Calculated properties

formula	system	method	remark	result
polar o-phase (Pca21) HfO₂ (011) film with 8 layers of metal ions and vacuum on both sides	P ∥ c, 1 NH₃(ads) per face, 37 Å² cell	one-shot HSE06 on r2SCAN+rVV10 orbitals and geometries	not checked against measurements; it may have no barrier to the lower form; sensitive to the arrangement of H; only metastable; the k-mesh can miss a band edge	ionisation potential at the positive polar surface 3.99 eV; ionization potential of the negatively polarized surface 6.39 eV; depth of the conduction band minimum below the vacuum level of the positive polar face 1.13 eV; electron affinity (negative polarization face) 3.54 eV; calculated energy gap (counting any surface states) 2.85 eV
formation of [Al(OH)₄]⁻ and NH₃ from [Al(OH)₃(NH₂)]⁻ and H₂O in aqueous solution	1 M undissociated species in pure water, implicit solvent only	ωB97M-V/C-PCM//B3LYP-D4	checked against only a few measurements	Gibbs free energy of reaction at 25 °C -75.5 kJ/mol
α-quartz SiO₂(0001) with 9.7 OH per nm², all in geminal Si(OH)2 pairs	etch step (*O)2SiF2 + HCOOH(g) → (*O)SiF2(OCHO) + *OH (HCOOH breaking the Si-O back bond), surface unit cell of 1.44 nm²	ωB97M-V//r2SCAN+rVV10 with a CCSD(T) cluster correction	r2SCAN+rVV10 missed its lab check on barriers	intrinsic activation energy (relative to the adsorbed reactant) 1.93 eV; transition-state energy relative to the separated reactants 1.23 eV; activation barrier in the reverse direction 0.59 eV
F in place of one Si atom 0.6 Å below the Si-terminated hexagonal MoSi2(10-11) surface	off-site relaxation of F	BEEF-vdW on rescaled rev-vdW-DF2 geometries	the same calculation in rev-vdW-DF2 missed its lab check on pure metals; metastable, as a structure with a displaced host atom lies over 1 eV lower	F_Si defect formation energy with chemical potentials fixed by gas-phase HF minus ½ H₂ for F and the elemental solid for Si 0.36 eV; ΔE_seg (this site minus the equivalent site at 4.5 Å depth) -3.11 eV